DFT results

With DFT-LDA, we obtain for ordered Ta₃Al₀.₅Ga₀.₅ in Amm2 a DOS near EF (about ±0.2 eV) of 0.509 states/eV per atom.

Calculations on V₅Pb in Cmmm with DFT (r2SCAN) yield a DOS near EF (about ±0.2 eV) of 0.864 states/eV per atom, a polycrystalline shear modulus in the Voigt-Reuss-Hill approximation of 73.12 GPa, an E_VRH of 191.9 GPa, a Poisson's ratio from the Hill-averaged bulk and shear moduli of 0.312, an aggregate compressional wave velocity VP of 5.573 km s⁻¹ and a S-wave velocity of the polycrystalline material of 2.914 km s⁻¹.

Calculations on Ti₂In in Cmcm with DFT-LDA yield a DOS near EF (about ±0.2 eV) of 1.081 states/eV per atom.

Calculations on CrFe₅Al₂ in I4/mmm (+2.4% [001] uniaxial strain, lateral dimensions fixed) with DFT-LDA yield a DOS near EF (about ±0.2 eV) of 0.988 states/eV per atom, a near-EF spin polarization of 29.37 %, a maximum site-projected spin moment of 2.033 Bohr magnetons, a MAE per atom (> 0 for easy axis) of -0.003 meV/atom, a MAE per unit volume (positive for easy-axis anisotropy) of -0.048 MJ/m³ and an orbital magnetic moment of the most magnetic element of 0.020 Bohr magnetons.

Calculations on NiAg₇ in I4/mmm with DFT (r2SCAN) yield a DOS near EF (about ±0.2 eV) of 0.350 states/eV per atom, a polycrystalline shear modulus in the Voigt-Reuss-Hill approximation of 33.24 GPa, an E_VRH of 90.81 GPa, an elastic stiffness coefficient c11 of 136.2 GPa, an elastic stiffness coefficient c12 of 101.8 GPa and an elastic stiffness coefficient c13 of 100.8 GPa.

With optB88-vdW, we obtain for Ta₅C₃P₂ in R3̄m a DOS near EF (about ±0.2 eV) of 0.281 states/eV per atom.

Calculations on ordered Al₀.₅Ga₀.₅ in R3̄m with LAK yield a DOS near EF (about ±0.2 eV) of 0.360 states/eV per atom and an average electron speed at the Fermi level of 15.28 10⁵ m/s.

With MS-PBEl, we obtain for NbZn₂ in I4/mmm a DOS near EF (about ±0.2 eV) of 0.295 states/eV per atom and an average electron speed at the Fermi level of 6.935 10⁵ m/s.

With MN15-L, we obtain for RuCo5Al4 in P4/mmm (at 5 GPa) a DOS near EF (about ±0.2 eV) of 0.430 states/eV per atom, a near-EF spin polarization of -13.85 % and a maximum site-projected spin moment of 1.676 Bohr magnetons.

Calculations on 2H-NbSe2 in P63/mmc (+3% uniaxial strain along [1-100]) with rVV10 yield a DOS near EF (about ±0.2 eV) of 1.025 states/eV per atom, an elastic strain energy of 6.798 meV/atom and a uniaxial stress σ (positive in tension) of 3.289 GPa.

Calculations on Na₂MnS₂ in Ibam (lattice fixed to that of Na₂CoS₂) with optB88-vdW yield a DOS near EF (about ±0.2 eV) of 0.345 states/eV per atom, a near-EF spin polarization of 26.55 % and a maximum site-projected spin moment of 3.966 Bohr magnetons.

With hybrid DFT (HSE06), we obtain for V2NbGa2 in P4/mbm (-2.4% uniaxial strain along [110], other dimensions held) a DOS near EF (about ±0.2 eV) of 0.349 states/eV per atom, an elastic strain energy of 8.918 meV/atom and a uniaxial stress σ (positive in tension) of -8.307 GPa.

With r2SCAN+rVV10, we obtain for BaNiO3 in Pm-3m a DOS near EF (about ±0.2 eV) of 0.942 states/eV per atom, a near-EF spin polarization of -71.37 % and a maximum site-projected spin moment of 0.968 Bohr magnetons.

With DFT-LDA, we obtain for Ni₃In₂Se₂ in R3̄m (uniaxial [11̄00] strain of -1%) a DOS near EF (about ±0.2 eV) of 0.547 states/eV per atom.

With DFT-LDA, we obtain for Cr₂TaHfC₄ in P2/m (remark: not the ground state) a DOS near EF (about ±0.2 eV) of 0.820 states/eV per atom, a near-EF spin polarization of 35.29 % and a maximum site-projected spin moment of 1.389 Bohr magnetons.

Calculations on Hf4Zr4CN in C2/m with DFT (PBEsol) yield a DOS near EF (about ±0.2 eV) of 0.816 states/eV per atom.

With DFT (PBEsol), we obtain for Pd4AuNiSn4 in Pm (remark: doubtful) a DOS near EF (about ±0.2 eV) of 0.434 states/eV per atom.

Calculations on VMo4Sn in Cmmm (at 6 GPa) with TASK yield a DOS near EF (about ±0.2 eV) of 0.855 states/eV per atom.

With DFT (PBEsol), we obtain for rutile-type tantalum(IV) oxide a DOS near EF (about ±0.2 eV) of 0.397 states/eV per atom.

Calculations on V2Pt3 in Cmcm (on the lattice of V2Ni3) with PBEsol+SOC yield a DOS near EF (about ±0.2 eV) of 0.712 states/eV per atom.

Calculations on CoB in Pnma (+1.5% biaxial strain in the (100) plane) with DFT (PBEsol) yield a DOS near EF (about ±0.2 eV) of 0.186 states/eV per atom, an elastic strain energy of 5.401 meV/atom and an average of the two in-plane principal stresses (tension taken as positive) of 7.782 GPa.

Calculations on In₂GaS in Cmcm (biaxial ε∥ = -1%, (010) plane) with r2SCAN+SOC yield a DOS near EF (about ±0.2 eV) of 0.342 states/eV per atom.

With mBEEF, we obtain for YMnTiSn2 in I-4m2 (remark: doubtful) a DOS near EF (about ±0.2 eV) of 0.562 states/eV per atom, a near-EF spin polarization of -13.81 % and a maximum site-projected spin moment of 3.505 Bohr magnetons.

With rSCAN, we obtain for PdTeSe in Pmn21 a DOS near EF (about ±0.2 eV) of 0.461 states/eV per atom.